Simulation summary

YCu5 on a 3C-SiC (100) substrate / r2SCAN with HSE06 band edges (remark: this method failed its lab check) / electron injection barrier: 0.45 eV / hole injection barrier: 1.78 eV
film of Cmcm TiSi2 (010) on P-4m2 InGaAs2 (100) [zincblende (110)] / r2SCAN+rVV10 (remark: this method failed a lab check: work of separation) / interfacial work of separation: 1.81 J m⁻²
film of Fm-3m NiSi2 (111) on I4/mmm MoSi2 (001) / r2SCAN+rVV10 / interfacial work of separation: 2.62 J m⁻² / smallest cross-interface atomic separation: 2.26 Å / Φ(NiSi2) − Φ(MoSi2): 0.01 eV
Pnma YScO3(110) on monolayer MoS2 / r2SCAN+rVV10 (remark: an idealized interface; this method failed its lab check) / inverse interface capacitance (electronic response only): 8.6 m²/F / EOT increase with ions held fixed: 3.0 Å
R3m Sb2TeSe2(0001) on F-43m ZnTe(110) / r2SCAN+rVV10 / interfacial work of separation: 0.19 J m⁻² / smallest cross-interface atomic separation: 3.66 Å
film of Pm-3m LaPd3 (110) on F-43m NbRuSb (110) / r2SCAN+rVV10 / smallest cross-interface atomic separation: 2.64 Å / interface dipole barrier: -0.09 eV
Pm-3m AuZn (110) on P21/m HfSe3 (001) / r2SCAN+rVV10 with HSE06 band edges (remark: this method failed a lab check: a barrier's change between two metals on one substrate) / electron injection barrier: 0.20 eV / hole injection barrier: 0.62 eV
Ge0.9Hf0.1O2/GaN heterojunction / dielectric-dependent PBE0 (remark: a learned potential made the glass) / calculated dielectric film band gap (Eg): 6.754 eV
ScCu2Ga on AlN(000-1) / r2SCAN with HSE06 band edges (remark: this method failed its lab check) / electron injection barrier: 1.47 eV / hole injection barrier: 4.13 eV
P63/m Si3N4 (0001)/P-3m1 SrMg2As2 (0001) interface / r2SCAN+rVV10 with HSE06 band edges / barrier height for holes going from Si3N4 to SrMg2As2: -0.55 eV / barrier height for electrons going from SrMg2As2 to Si3N4: 3.38 eV
Ni(001) on MgTiO3(0001) (ilmenite structure) / r2SCAN+rVV10 / interfacial spacing d: 2.05 Å
film of Pm-3m LuPd (110) on P4/nmm PaAs2 (001) / r2SCAN+rVV10 / interfacial work of separation: 1.90 J m⁻² / smallest cross-interface atomic separation: 2.55 Å / Φ(LuPd) − Φ(PaAs2): -1.07 eV
Ta3Ni–HfO2 interface / r2SCAN meta-GGA (remark: a learned potential made the glass) / vacuum WF of the gate electrode with the dielectric removed: 4.051 eV / unrelaxed Wad: 3.333 J m⁻²
Co (0001)/BeAl2O4 (100) (olivine type) stack / r2SCAN+rVV10 with HSE06 band edges / electron injection barrier: 5.11 eV
Rh2Sn on an AlGaAs2 (001) substrate / r2SCAN with HSE06 band edges (remark: this method failed its lab check) / electron injection barrier: 1.03 eV / hole injection barrier: 0.71 eV
crystalline Ta on amorphous ZrO2 with 4.5 O/nm² between them / r2SCAN with HSE06 band edges (remark: a learned potential made the glass; doubtful) / hole injection barrier: 4.074 eV
Ni(001) on ZnO(11−20) (wurtzite structure) / r2SCAN+rVV10 (remark: this method failed a lab check: a work of adhesion's change between two substrates) / interfacial work of separation: 2.05 J m⁻² / adhesion work (no more than twice the surface energy of the metal): 2.05 J m⁻² / contact angle θ: 107 deg
NbPtSi on a Si (110) substrate / r2SCAN with HSE06 band edges (remark: this method failed its lab check) / electron injection barrier: 0.74 eV / hole injection barrier: 0.38 eV
Sn4As3 on an α-Ga2O3 (0001) substrate / r2SCAN with HSE06 band edges (remark: this method failed its lab check) / electron injection barrier: 1.20 eV / hole injection barrier: 3.42 eV
Sn-doped type-B CoSi2/Si(111) interface (Sn on Si site), 1.95×10¹⁴ cm⁻² / r2SCAN meta-GGA (remark: the contact is strongly strained; an idealized interface; this method failed its lab check) / substitutional impurity energy in the bulk of the silicon, referenced to the principal interfacial site: 0.31 eV / energy change on moving the solute from the main interface site to a substitutional site in the 6th Si atomic layer: 0.31 eV / energy at the substitutional site in the third Si atomic layer relative to the main interface site: 0.32 eV / substitutional impurity energy in the second atomic plane of silicon, referenced to the principal interface site: 0.05 eV / energy of the substitutional solute in the first atomic layer on the Si side, relative to the primary interface site: 0.00 eV / energy on the Si site in the first atomic layer of CoSi2 relative to the main interface site: 0.74 eV
F-43m GaN (100)/F-43m SiC (100) interface, fit 2 / r2SCAN+rVV10 with HSE06 band edges (remark: this method missed its lab check) / barrier height for electrons going from SiC to GaN: 0.47 eV [lab value: the interface of SiC with GaN: conduction band offset 0.62 eV (in size, on 6H-SiC, type-II)]
P42/mnm GeO2 (110)/P-4m2 AlInAs2 (100) [zincblende (110)] interface / r2SCAN+rVV10 with HSE06 band edges / barrier height for holes going from GeO2 to AlInAs2: -2.68 eV / barrier height for electrons going from AlInAs2 to GeO2: -0.32 eV
PbZrO3/LaScO3, strained to SrSnO3 (001) / a dielectric-dependent hybrid+SOC (remark: this method failed a lab check: barrier for electrons) / barrier height for electrons going from PbZrO3 to LaScO3: 1.936 eV
film of Cmcm CrB (010) on Fd-3m Ge (100) / r2SCAN+rVV10 / smallest cross-interface atomic separation: 2.23 Å / interface dipole barrier: -0.01 eV
Si0.8Ba0.2O1.8/4H-SiC heterojunction / r2SCAN with hybrid band edges (remark: a learned potential made the glass) / hole injection barrier: 2.47 eV
Fm-3m MnS (100)/Pnma GeSe (001) interface / r2SCAN+rVV10 with HSE06 band edges / barrier height for holes going from MnS to GeSe: -0.19 eV / barrier height for electrons going from GeSe to MnS: 1.30 eV
HfRu on a CdTe (001) substrate / r2SCAN with HSE06 band edges (remark: this method failed its lab check) / electron injection barrier: 1.00 eV / hole injection barrier: 0.24 eV
Dy0.8Hf0.2O1.6/4H-SiC heterojunction / r2SCAN meta-GGA (remark: a learned potential made the glass) / insulator mass density ρ: 8.537 g/cm3 / ε∞ of the gate dielectric: 3.921
film of I4/mmm Mn3Ga (001) on Fm-3m MgSe (100) / r2SCAN+rVV10 / smallest cross-interface atomic separation: 2.85 Å / interface dipole barrier: 1.34 eV
NbPt2 on a GaN (000-1) substrate / r2SCAN meta-GGA / interface energy E_int: 1.86 J m⁻²
film of I41/amd MoB (001) on P42/mnm MgF2 (100) / r2SCAN+rVV10 / smallest cross-interface atomic separation: 2.22 Å / interface dipole barrier: -0.17 eV
Pm-3m HoTl(110) on I41md NbAs(103) / r2SCAN+rVV10 / interfacial work of separation: 2.15 J m⁻² / smallest cross-interface atomic separation: 2.72 Å / Φ(HoTl) − Φ(NbAs): -1.13 eV